B4P2BiSb in P-4m2 by optB86b-vdW → lowest optical-branch frequency at the BZ center (negative for an imaginary mode) 87.01 cm⁻¹
Au6TeSe6 in R-3m by SevenNet-l3i5 (machine-learned potential) → lowest optical-branch frequency at the BZ center (negative for an imaginary mode) -43.27 cm⁻¹
Fe3Rh intermetallic in Pm-3m by r²SCAN (remark: not the ground state) → lowest optical-branch frequency at the BZ center (negative for an imaginary mode) 151.0 cm⁻¹
rubidium zinc chloride (Rb2ZnCl4) in I4/mmm by PET-MAD-S 1.6 (machine-learned potential) → lowest optical-branch frequency at the BZ center (negative for an imaginary mode) 59.61 cm⁻¹
AgIn2Ga in Cm by PET-OMAD-S (machine-learned potential) → lowest optical-branch frequency at the BZ center (negative for an imaginary mode) 43.76 cm⁻¹
Sn4GeSe5 in R-3m by GGA-PBEsol → lowest optical-branch frequency at the BZ center (negative for an imaginary mode) -31.71 cm⁻¹
strontium cobalt oxide (Sr3CoO6) in C2/m, using the Ba3CoO6 cell parameters by SevenNet-0 (machine-learned potential) → lowest optical-branch frequency at the BZ center (negative for an imaginary mode) 38.98 cm⁻¹
Bi4Sb2S3 in P-3m1, ε_biax = +2.25% in the (0001) plane, all other strains zero by rVV10 → lowest optical-branch frequency at the BZ center (negative for an imaginary mode) -77.65 cm⁻¹
calcium indium sulfide (Ca2In2S5) in P-3m1, ε_biax = +1.6% in the (0001) plane by r²SCAN+D3(BJ) → lowest optical-branch frequency at the BZ center (negative for an imaginary mode) 33.52 cm⁻¹
strontium iridium nickel boride (SrIrNiB2) in I-4m2 by r²SCAN → lowest optical-branch frequency at the BZ center (negative for an imaginary mode) 105.6 cm⁻¹
K2MnCl4Br2 in I4/mmm by HSE → lowest optical-branch frequency at the BZ center (negative for an imaginary mode) -30.89 cm⁻¹
MgSbSe2I in C2/m, [100] axis strained uniaxially by -1.6% by GGA-PBEsol → lowest optical-branch frequency at the BZ center (negative for an imaginary mode) 39.86 cm⁻¹, mean electronic dielectric constant ε∞ 9.935, static refractive index n(0) averaged over directions 3.152
Be2Br3I in Cm, on the lattice of Be2Cl3I by HSE06+D3 → lowest optical-branch frequency at the BZ center (negative for an imaginary mode) 42.97 cm⁻¹
Mg2Sc2MoWO8 in C2/m by PET-OMat-S (machine-learned potential) (remark: not the ground state; doubtful: it relaxed to a cell whose proportions differ from the given one's by over 8%) → lowest optical-branch frequency at the BZ center (negative for an imaginary mode) 114.5 cm⁻¹
K2MgZnSTe2 in Cm by GGA-PBEsol → lowest optical-branch frequency at the BZ center (negative for an imaginary mode) 57.00 cm⁻¹, mean electronic dielectric constant ε∞ 5.197, static refractive index n(0) averaged over directions 2.280
RuAu intermetallic in P4/nmm by r²SCAN → lowest optical-branch frequency at the BZ center (negative for an imaginary mode) 59.72 cm⁻¹